DFT results

crystal & symmetry & case & theory & electronic DOS in a window of about ±0.2 eV centered on the Fermi energy [states/eV per atom] & strain energy [meV/atom] & mean in-plane stress (negative in compression) [GPa] \\
\hline
HfNiSi$_2$ & Pmn2$_1$ & (001) plane strained biaxially by +1.5% & PBEsol & 0.295 & 5.968 & 4.472 \\